Calculated properties

Calculations on gaseous BMe(OPh) (name: methyl(phenoxo)boron) with ωB97M-V//ωB97X-D3(BJ) (remark: not checked against measurements) yield an adiabatic ionisation energy of 5.56 eV. With CCSD(T)//ωB97X-D3(BJ), we obtain for gaseous Rh(NMe2)2 (name: bis(dimethylamido)rhodium) (remark: not checked against measurements; a ground state's spin is unsure) an adiabatic ionisation energy of 6.87 eV and an anion VDE of 1.14 eV. With CCSD(T)//ωB97X-D3(BJ), we obtain for gaseous Se(NH2)(NHtBu) (name: amido(tert-butylamido)selenium) (remark: not checked against measurements; the ion is at best metastable) an adiabatic ionisation energy of 7.49 eV, an electron affinity (adiabatic) of -0.13 eV and an anion VDE of 1.25 eV. Calculations on gaseous W(CO)5(PMe3) (name: pentacarbonyl(trimethylphosphine)tungsten) with ωB97M-V//ωB97X-D3(BJ) (remark: not checked against measurements; far from the other functionals) yield an adiabatic ionisation energy of 7.16 eV. Calculations on gaseous AsMe(tBu) (name: (tert-butyl)(methyl)arsenic) with ωB97M-V//ωB97X-D3(BJ) (remark: not checked against measurements) yield an adiabatic ionisation energy of 7.27 eV. Calculations on gaseous Cr(NH2) (name: amidochromium) with ωB97M-V//ωB97X-D3(BJ) (remark: not checked against measurements) yield an adiabatic ionisation energy of 6.92 eV.